r²SCAN predicts that an O atom (bonded to 1 In, 1 Ga and 2 Zn; 3.88 Å from the defect) at an O vacancy (charge +2; the missing O was bonded to 1 In, 1 Ga and 1 Zn; nearest metals In at 2.1 Å, Ga at 2.3 Å, Zn at 2.4 Å, In at 3.0 Å and In at 3.4 Å) in glassy InGaZnO4 (remark: such values missed their lab check; a learned potential made the glass) has a ¹⁷O quadrupolar coupling constant C_Q of -3.36 MHz and an electric-field-gradient (EFG) asymmetry η of 0.29.